Within HSE03, Sn3SeTe2 (I4/mmm) (P = 3 GPa) is found to have a calculated electronic band gap of 0.0 eV. RbK2Cu3P2 (R-3m) was studied in DFT (PBEsol), where its calculated electronic band gap equals 1.2 eV.